NbF5 + AlH3 → NbHF4 + AlH2F (gas-phase ligand exchange) by transition-state theory with Eckart tunneling on ωB97M-V//ωB97X-D3(BJ) (remark: not checked against measurements; in ωB97M-V at 300 °C it's limited by collisions, so only an upper bound; overstated, as the saddle lies below the reactants) → log₁₀ of the rate coefficient in cm³ molecule⁻¹ s⁻¹ at 100 °C in the high-pressure limit -9.4, log₁₀ of the rate coefficient in cm³ molecule⁻¹ s⁻¹ at 200 °C in the high-pressure limit -9.3, log₁₀ of the rate coefficient in cm³ molecule⁻¹ s⁻¹ at 300 °C in the high-pressure limit -9.3, log₁₀ of the rate coefficient in cm³ molecule⁻¹ s⁻¹ at 400 °C in the high-pressure limit -9.2
vapor-phase conversion of Ru(CO)4 into RuH(CH3O)(CO)4 via CH3OH oxidative addition by transition-state theory with Eckart tunneling on PBE0-D3(BJ)//ωB97X-D3(BJ) (remark: the same calculation in ωB97M-V missed its lab check on rates; may be far slower at low pressure) → log₁₀ of the rate coefficient in cm³ molecule⁻¹ s⁻¹ at 100 °C in the high-pressure limit -24.7, log₁₀ of the rate coefficient in cm³ molecule⁻¹ s⁻¹ at 200 °C in the high-pressure limit -22.6, log₁₀ of the rate coefficient in cm³ molecule⁻¹ s⁻¹ at 300 °C in the high-pressure limit -21.2, log₁₀ of the rate coefficient in cm³ molecule⁻¹ s⁻¹ at 400 °C in the high-pressure limit -20.2
the gas-phase ligand exchange TiCpCl3 + AlH3 → TiHCpCl2 + AlH2Cl by transition-state theory with Eckart tunneling on r2SCAN-D4//ωB97X-D3(BJ) (remark: not checked against measurements; in ωB97M-V at 300 °C it's limited by collisions, so only an upper bound; overstated, as the saddle lies below the reactants) → log₁₀ of the rate coefficient in cm³ molecule⁻¹ s⁻¹ at 100 °C in the high-pressure limit -9.5, log₁₀ of the rate coefficient in cm³ molecule⁻¹ s⁻¹ at 200 °C in the high-pressure limit -9.4, log₁₀ of the rate coefficient in cm³ molecule⁻¹ s⁻¹ at 300 °C in the high-pressure limit -9.4, log₁₀ of the rate coefficient in cm³ molecule⁻¹ s⁻¹ at 400 °C in the high-pressure limit -9.6
Rh(CH2CHCH2)3 + AlH(CH3)2 → RhH(CH2CHCH2)2 + Al(CH2CHCH2)(CH3)2 (gas-phase ligand exchange) by transition-state theory with Eckart tunneling on PBE0-D3(BJ)//ωB97X-D3(BJ) (remark: not checked against measurements) → log₁₀ of the rate coefficient in cm³ molecule⁻¹ s⁻¹ at 100 °C in the high-pressure limit -17.3, log₁₀ of the rate coefficient in cm³ molecule⁻¹ s⁻¹ at 200 °C in the high-pressure limit -17.0, log₁₀ of the rate coefficient in cm³ molecule⁻¹ s⁻¹ at 300 °C in the high-pressure limit -16.7, log₁₀ of the rate coefficient in cm³ molecule⁻¹ s⁻¹ at 400 °C in the high-pressure limit -16.5
gas-phase reaction Hf(CH3)2Cp2 + SiH3OH → Hf(OSiH3)(CH3)Cp2 + CH4, second reactant: a molecular model of a lone silanol, in its smallest model; surface modeled: silica by transition-state theory with Eckart tunneling on r2SCAN-D4//ωB97X-D3(BJ) (remark: not checked against measurements) → log₁₀ of the rate coefficient in cm³ molecule⁻¹ s⁻¹ at 100 °C in the high-pressure limit -17.5, log₁₀ of the rate coefficient in cm³ molecule⁻¹ s⁻¹ at 200 °C in the high-pressure limit -17.2, log₁₀ of the rate coefficient in cm³ molecule⁻¹ s⁻¹ at 300 °C in the high-pressure limit -17.0, log₁₀ of the rate coefficient in cm³ molecule⁻¹ s⁻¹ at 400 °C in the high-pressure limit -16.9
gas-phase ligand exchange via proton transfer WCl5 + (CH3)2NNH2 → W(CH3N(CH3)NH)Cl4 + HCl by transition-state theory with Eckart tunneling on PBE0-D3(BJ)//ωB97X-D3(BJ) (remark: the same calculation in ωB97M-V missed its lab check on rates; overstated, as the saddle lies below the reactants; strong spin-orbit coupling is left out) → log₁₀ of the rate coefficient in cm³ molecule⁻¹ s⁻¹ at 100 °C in the high-pressure limit -10.8, log₁₀ of the rate coefficient in cm³ molecule⁻¹ s⁻¹ at 200 °C in the high-pressure limit -11.8, log₁₀ of the rate coefficient in cm³ molecule⁻¹ s⁻¹ at 300 °C in the high-pressure limit -12.4, log₁₀ of the rate coefficient in cm³ molecule⁻¹ s⁻¹ at 400 °C in the high-pressure limit -12.7
the gas-phase reaction Al(CH3CH(CH3)O)(CH3)2 + SiCl(OSiH3)3 → Al(CH3)2Cl + Si(OSiH3)3(OCH(CH3)2), second reactant: a molecular model of a chloride; surface modeled: silica by transition-state theory with Eckart tunneling on PW6B95-D3(BJ)//ωB97X-D3(BJ) (remark: not checked against measurements; overstated, as the saddle lies below the reactants) → log₁₀ of the rate coefficient in cm³ molecule⁻¹ s⁻¹ at 100 °C in the high-pressure limit -14.6, log₁₀ of the rate coefficient in cm³ molecule⁻¹ s⁻¹ at 200 °C in the high-pressure limit -15.4, log₁₀ of the rate coefficient in cm³ molecule⁻¹ s⁻¹ at 300 °C in the high-pressure limit -15.8, log₁₀ of the rate coefficient in cm³ molecule⁻¹ s⁻¹ at 400 °C in the high-pressure limit -16.1
CrO2Cl2 + Si2H6 → CrH(O)2Cl + SiH3SiH2Cl (gas-phase ligand exchange) by transition-state theory with Eckart tunneling on ωB97M-V//ωB97X-D3(BJ) (remark: not checked against measurements) → log₁₀ of the rate coefficient in cm³ molecule⁻¹ s⁻¹ at 100 °C in the high-pressure limit -28.1, log₁₀ of the rate coefficient in cm³ molecule⁻¹ s⁻¹ at 200 °C in the high-pressure limit -25.2, log₁₀ of the rate coefficient in cm³ molecule⁻¹ s⁻¹ at 300 °C in the high-pressure limit -23.2, log₁₀ of the rate coefficient in cm³ molecule⁻¹ s⁻¹ at 400 °C in the high-pressure limit -21.9
gas-phase reaction SiCl3(CH2CH2CH3) + SiH(OSiH3)3 → Si(OSiH3)3(SiCl2(CH2CH2CH3)) + HCl, second reactant: a molecular model of a hydride; surface modeled: silica by transition-state theory with Eckart tunneling on ωB97M-V//ωB97X-D3(BJ) (remark: not checked against measurements) → log₁₀ of the rate coefficient in cm³ molecule⁻¹ s⁻¹ at 100 °C in the high-pressure limit -50.0, log₁₀ of the rate coefficient in cm³ molecule⁻¹ s⁻¹ at 200 °C in the high-pressure limit -42.8, log₁₀ of the rate coefficient in cm³ molecule⁻¹ s⁻¹ at 300 °C in the high-pressure limit -38.1, log₁₀ of the rate coefficient in cm³ molecule⁻¹ s⁻¹ at 400 °C in the high-pressure limit -34.7
bimolecular gas-phase abstraction step CH3 + SiBr4 → CH3Br + SiBr3 by transition-state theory with Eckart tunneling on PW6B95-D3(BJ)//ωB97X-D3(BJ) → log₁₀ of the rate coefficient in cm³ molecule⁻¹ s⁻¹ at 100 °C in the high-pressure limit -22.3, log₁₀ of the rate coefficient in cm³ molecule⁻¹ s⁻¹ at 200 °C in the high-pressure limit -20.3, log₁₀ of the rate coefficient in cm³ molecule⁻¹ s⁻¹ at 300 °C in the high-pressure limit -19.0, log₁₀ of the rate coefficient in cm³ molecule⁻¹ s⁻¹ at 400 °C in the high-pressure limit -18.1
SnCl + HCl abstraction channel of the gas-phase H + SnCl2 reaction by transition-state theory with Eckart tunneling on CCSD(T)//ωB97X-D3(BJ) (remark: this method's rates of abstraction were about tenfold off measurements; overstated, as the saddle lies below the reactants; its basis overbinds saddles with such heavy atoms, so the barrier is probably too low) → log₁₀ of the rate coefficient in cm³ molecule⁻¹ s⁻¹ at 100 °C in the high-pressure limit -10.0, log₁₀ of the rate coefficient in cm³ molecule⁻¹ s⁻¹ at 200 °C in the high-pressure limit -10.1, log₁₀ of the rate coefficient in cm³ molecule⁻¹ s⁻¹ at 300 °C in the high-pressure limit -10.1, log₁₀ of the rate coefficient in cm³ molecule⁻¹ s⁻¹ at 400 °C in the high-pressure limit -10.2
the gas-phase reaction CoCp(CO)2 + Si(NH2)4 → Co(NHSi(NH2)3)(CO)2 + CpH, second reactant: a molecular model of an amino group; surface modeled: silicon nitride by transition-state theory with Eckart tunneling on PBE0-D3(BJ)//ωB97X-D3(BJ) (remark: not checked against measurements; another of the model's groups binds in the highest saddle, which may lie too low; needs a change of spin, so may be far slower) → log10(k∞/cm³ molecule⁻¹ s⁻¹) at 100 °C on the triplet surface -30.3, log10(k∞/cm³ molecule⁻¹ s⁻¹) at 200 °C on the triplet surface -26.9, log10(k∞/cm³ molecule⁻¹ s⁻¹) at 300 °C on the triplet surface -24.6, log10(k∞/cm³ molecule⁻¹ s⁻¹) at 400 °C on the triplet surface -23.0